DFT results

Compound & System & Theory & E$_{strained}$ − E$_{unstrained}$ [meV atom⁻¹] & Stress along the uniaxial loading direction (positive for tension) [GPa] \\
\hline
α-Al$_{4}$SiC$_{4}$ & +2% [0001] uniaxial strain, lateral dimensions fixed & SevenNet-l3i5 (machine-learned potential) & 4.718 & 6.539 \\